Computed values

formula & case & functional & remark & shortest bond length Ta-Ta [Å] & longest bond length Ta-Ta [Å] & shortest bond length Ta-O (to the adsorbate) [Å] & longest bond length Ta-O (to the adsorbate) [Å] \\
\hline
clean (110) surface of tantalum & surface Ta atom (bonded to 10 Ta, and to 2 O of the adsorbate; 0.1 Å above the adsorbate-free surface's top heavy atom) beside reacted O2 (split into 2 × O (on Ta)), adsorbate coverage of 0.81 per nm² & r2SCAN+rVV10 & other products may be lower & 2.83 & 3.48 & 2.02 & 2.07 \\